DFT results

Compound & System & Theory & Remark & Result \\
\hline
bare Ru(0001) & reaction Ru(EtCp)(dmpd) → C14H19Ru* + H* (by C-H scission; Ru(EtCp)(dmpd) = (2,4-dimethylpentadienyl)(ethylcyclopentadienyl)ruthenium) at a full inhibitor layer of acetylacetone (enol) (bound by Hacac → C5H7O2* + ½ H2; 2.5 per nm²), 1.57 nm² cell & r²SCAN+rVV10 & the inhibitors move aside, over an unknown barrier & reacting C-H distance at the transition state 1.66 Å; reacting H-Ru distance at the transition state 1.70 Å; reacting C-Ru distance at the transition state 2.35 Å \\
bare W(110) & reaction Mo(C6H6)2 → C12H11Mo* + H* (by C-H scission) at a full inhibitor layer of bis(dimethylamino)dimethylsilane (bound by SiMe2(NMe2)2 → SiC4H12N* + C2H6N*; 1.3 per nm²), less one molecule per cell,, 1.48 nm² cell & r²SCAN+rVV10 & - & reacting C-H distance at the transition state 1.62 Å; reacting H-W distance at the transition state 1.80 Å; reacting C-W distance at the transition state 2.16 Å \\
bare Pt(111) & reaction Ru(tmm)(CO)3 → C7H5O3Ru* + H* (by C-H scission; Ru(tmm)(CO)3 = tricarbonyl(trimethylenemethane)ruthenium) at a full inhibitor layer of acetylacetone (enol) (bound by Hacac → C5H7O2* + ½ H2; 2.4 per nm²), 1.67 nm² cell & r²SCAN+rVV10 & - & reacting C-H distance at the transition state 1.55 Å; reacting H-Pt distance at the transition state 1.66 Å; reacting C-Pt distance at the transition state 2.09 Å \\
clean Mo(110) surface & reaction Ru(tmm)(CO)3 → C7H5O3Ru* + H* (by C-H scission; Ru(tmm)(CO)3 = tricarbonyl(trimethylenemethane)ruthenium) at a full inhibitor layer of pyridine (bound by pyridine → C5H4N* + ½ H2; 4.6 per nm²), less one molecule per cell,, 1.54 nm² cell & r²SCAN+rVV10 & the inhibitors move aside, over an unknown barrier & reacting C-H distance at the transition state 1.54 Å; reacting H-Mo distance at the transition state 1.81 Å; reacting C-Mo distance at the transition state 2.30 Å \\
clean Cu(111) surface & reaction HfCp(NMe2)3 → C11H22HfN3* + H* (by C-H scission; HfCp(NMe2)3 = (cyclopentadienyl)tris(dimethylamido)hafnium) at a full inhibitor layer of HCOOH (bound by HCOOH → CHO2* + ½ H2; 6.7 per nm²), less one molecule per cell,, 1.48 nm² cell & r²SCAN+rVV10 & - & reacting C-H distance at the transition state 1.47 Å; reacting H-Cu distance at the transition state 1.97 Å; reacting C-Cu distance at the transition state 3.23 Å \\
bare Co(0001) & reaction Ru(EtCp)2 → C14H17Ru* + H* (by C-H scission; Ru(EtCp)2 = bis(ethylcyclopentadienyl)ruthenium) at a full inhibitor layer of butanethiol (bound by BuSH → C4H9S* + ½ H2; 6.1 per nm²), less one molecule per cell,, 1.47 nm² cell & r²SCAN+rVV10 & an unconfirmed saddle & reacting C-H distance at the transition state 1.73 Å; reacting H-Co distance at the transition state 1.57 Å; reacting C-Co distance at the transition state 2.18 Å \\